{"compound": "O vacancy near the interface of HfO2/SiO2 on the Si(110) substrate", "system": "0.6 Å into the amorphous SiO2 from interface 2, the first interface of SiO2 with HfO2, at a site bonded to 2 Hf + 1 Si", "method": "DFT-HSE06", "remark": "one site in one model; a metastable level; not converged with the cell's size; this method missed its lab check; includes rebonding", "configuration-coordinate difference ΔQ between the +1 and 0 charge states [amu^½ Å]": 16.6}
{"compound": "YMgCu4", "space_group": "F-43m", "system": "averaged over orientations, single crystal with fully diffuse surfaces", "method": "PBEsol + a Boltzmann size-effect model", "remark": "not checked against measurements; its bulk resistivity comes from a calculation that missed its lab check", "295 K resistivity of a square nanowire, 5 nm × 5 nm cross-section [uOhm cm]": 39.2, "295 K resistivity of a square nanowire, 10 nm × 10 nm cross-section [uOhm cm]": 26.0, "295 K resistivity of a square nanowire, 20 nm × 20 nm cross-section [uOhm cm]": 19.4, "295 K resistivity of a square nanowire, 50 nm × 50 nm cross-section [uOhm cm]": 15.5}
{"compound": "amorphous SiO2 surface with an OH density of 4.1 nm⁻²", "system": "reaction O-H* + SiCl4 → O-SiCl3* + HCl, 1.45 nm² periodic slab, gas held at 10 Pa", "method": "transition-state theory on ωB97M-V//r2SCAN+rVV10", "remark": "r2SCAN+rVV10 missed its lab check on sticking probabilities; one patch of a glass that a learned potential made; the adsorbed and transition states count from slightly different forms of the surface; the slab has a lower form", "log10 of the net rate per site in s⁻¹ at 150 °C, ignoring competing reactions": -7.5, "log10 of the net rate per site in s⁻¹ at 250 °C, ignoring competing reactions": -6.2, "log10 of the net rate per site in s⁻¹ at 350 °C, ignoring competing reactions": -5.3, "log10 of the net rate per site in s⁻¹ at 450 °C, ignoring competing reactions": -4.6}
{"compound": "rearranged amorphous Si3N4 with NH2 and NH groups", "system": "one impact of a neutral 50 eV Ar atom, incident along the normal, on a line that passes 1.12 Å from N 4.2 Å below the top and 0.41 Å from Si 5.2 Å below the top, slab at 0 K, at the moment of the greatest force on the projectile", "method": "r2SCAN molecular dynamics", "remark": "one trajectory, not a mean; a learned potential made the glass", "force acting on the projectile [eV/Å]": 47.9, "separation between the projectile and its nearest Si neighbour [angstrom]": 1.48, "depth of the impinging particle referenced to the topmost atom of the host (positive downwards) [angstrom]": 4.05, "kinetic energy of the projectile [eV]": 15.92}
{"compound": "amorphous In-Ga-Zn-O (In:Ga:Zn = 1:1:4)", "system": "In atom (neighbours O at 2.09, 2.11, 2.12, 2.13 and 2.21 Å; nearest metal Zn at 2.98 Å; 3.13 Å from the defect) at interstitial H (charge 0; as H on metal; nearest metals Zn at 1.8 Å, Zn at 1.8 Å, Ga at 3.1 Å, In at 3.1 Å and Zn at 3.2 Å)", "method": "LAK on r2SCAN geometries", "remark": "a learned potential made the glass; the structure isn't a minimum in HSE06; the isotropic part lacks core polarization; this form is never the stable one in HSE06", "¹¹⁵In Fermi contact hyperfine coupling [MHz]": -63.7, "A_min(¹¹⁵In) (hyperfine principal value of smallest magnitude) [MHz]": -61.9, "principal value of A(¹¹⁵In) with the second-largest magnitude [MHz]": -62.6, "¹¹⁵In hyperfine interaction along the principal axis of strongest coupling [MHz]": -66.6}
{"compound": "monolayer WS2 on monolayer MoS2 at 0° twist with AbA CaC stacking", "system": "sites lettered from the bottom, anions in capitals, strained to a common lattice, in an applied vertical field D/ε0, positive upward, atoms held fixed, steps are vacuum above minus below, without the applied field's own drop", "method": "r2SCAN+rVV10", "remark": "not checked against measurements", "potential step under an external out-of-plane electric field of 2 V/nm [mV]": 2126.8}
{"compound": "t-ZrO2:Y (P42/nmc) with 6.25% Y on the cation sublattice and 1.56% charge-compensating V_O on the O sublattice", "system": "-2% biaxial strain relative to the polar phase's (001) plane, lowest-energy orientation for this phase, one Zr30Y2O63 SQS cell", "method": "r2SCAN+rVV10", "effective coordination number (ECN) of Y": 7.7, "mean bond distance of Y to its bonded neighbours [angstrom]": 2.302, "effective coordination number (ECN) of Zr": 6.9, "mean bond distance of Zr to its bonded neighbours [angstrom]": 2.150, "effective coordination number (ECN) of O": 3.5, "mean bond distance of O to its bonded neighbours [angstrom]": 2.159}
{"compound": "PO adsorbed on Si-terminated PtSi(011) (axes b < a < c)", "method": "r2SCAN+rVV10//rev-vdW-DF2", "remark": "the same calculation in rev-vdW-DF2 missed its lab check", "ΔE_f (vs. H2O(g), PH3(g), H2(g)) [eV]": -1.34}
{"compound": "pristine NiAl(110)", "system": "Ta atom (bonded to 5 Cl, and to Ni of the surface) of intact adsorbed TaCl5, surface coverage 1.08 nm⁻²", "method": "r2SCAN on r2SCAN+rVV10 geometries", "ground-state Bader charge of Ta [e]": 2.13, "QTAIM charge of Ta in the presence of the core hole, including the hole's charge [e]": 1.58, "number of electrons gained by the adsorbate on core-hole formation from Bader analysis, which overestimates the charge transfer": 1.33}
{"compound": "NH2 on the bare titanium (0001) surface", "system": "intact molecule, surface coverage 0.84 nm^-2", "method": "r2SCAN+rVV10", "remark": "the slab's magnetism is unchecked; the slab's magnetism is probably much exaggerated; at best metastable, as a reacted form is lower in r2SCAN+rVV10", "energy cost of deforming the surface to its adsorbed geometry [eV]": 0.06, "distortion energy of the adsorbate, E_dist,ads [eV]": 0.01, "interaction energy between the deformed adsorbate and the deformed surface [eV]": -4.27, "E_ads,nl (nonlocal dispersion part of the adsorption energy) [eV]": -0.14, "ZPE change on adsorption [eV]": 0.13, "highest harmonic wavenumber of the adsorbate [1/cm]": 3387}
{"compound": "CrB-type HfAl", "space_group": "Cmcm", "method": "DFT-HSE06", "remark": "not checked against measurements", "specific Sharvin conductance, (001) plane [×10¹⁵ S/m²]": 0.427, "specific Sharvin conductance, (100) plane [×10¹⁵ S/m²]": 0.822, "specific Sharvin conductance, (010) plane [×10¹⁵ S/m²]": 0.392, "specific Sharvin conductance, (110) plane [×10¹⁵ S/m²]": 0.803, "specific Sharvin conductance, (101) plane [×10¹⁵ S/m²]": 0.736, "specific Sharvin conductance, (011) plane [×10¹⁵ S/m²]": 0.422}
{"compound": "Σ17 (223)/[1-10] symmetrical tilt boundary in FCC Rh", "method": "DFT-r2SCAN", "remark": "not checked against measurements", "work of separation per unit area [J m⁻²]": 3.84}
{"compound": "gas-phase reaction Al(Me-amd)(CH3)2 → AlH(CH3)2 + CH3NC(CH3)NCH2", "system": "Me-amd: N,N'-dimethylacetamidinate", "method": "optB88-vdW//ωB97M-V", "remark": "the same calculation in ωB97M-V missed its lab check on main-group barriers; the saddle lies below the separated products; a bond opens before this saddle, over an unknown barrier", "transition-state enthalpy relative to reactants at 298 K, one step [kJ/mol]": 176.1}
{"compound": "m-hafnium oxide", "system": "magnesium on the hafnium site, net spin moment: 0 μB for charge 0, 1 μB for charge -1", "method": "r2SCAN + one-dimensional multiphonon theory with HSE06 coupling", "remark": "one charge is never the lowest (negative U); one vibration describes it poorly; the host also self-traps holes; from an extrapolated curve; other routes probably dominate; such values missed their lab check badly, and real capture can be far faster", "hole trapping cross-section at 300 K, direct multiphonon mechanism, trap charge -1 before capture [cm²]": 5.8e-22}
{"compound": "ruthenium at the coincidence-lattice interface of copper (111) with the tantalum-terminated (0001) face of WC-type TaN", "system": "one solute per 0.66 nm² of interface, lattice-matched at 4:3 surface cells with a 30° twist, mismatch strain of -0.6% and -0.6% taken up by TaN", "method": "DFT-PBEsol", "remark": "the same calculation in r2SCAN missed its lab check; an idealized interface, with no sites tried inside the TaN; the conductor would break within itself first", "effect of solute on work of separation, per solute atom, Rice-Wang (positive = cohesion-enhancing, negative = embrittling), Cu-side fracture surface carrying the solute [eV]": 1.17}
{"compound": "wurtzite aluminum nitride", "system": "arsenic on the nitrogen site, neutral defects, 1 × 10²⁰ cm⁻³, 300 K, RTA", "method": "r2SCAN + T-matrix and Boltzmann transport", "remark": "this method missed its lab check", "vibrational frequency below which modes carry 50% of the phonon heat flux [THz]": 3.7, "mean free path below which phonons carry 50% of the heat [nm]": 130}